formula, symmetry, system, method, remark, result
ZnMg5O6, "Cm, no. 8", "neutral interstitial lithium (Li_i), 36-atom cell, from the pure elements", revPBE, doubtful: it includes the strain energy of another functional's geometry, defect formation enthalpy ΔH_f 2.28 eV
Na3K3B2S6, "P-1, no. 2", "neutral boron antisite on the sulfur site (B_S) (site 1 of 3), 28-atom cell", hybrid DFT (HSE06), -, calculated energy of the lowest unoccupied state relative to the highest occupied state 1.653 eV; net spin magnetic moment per cell 1 Bohr magnetons; maximum local spin moment 0.196 Bohr magnetons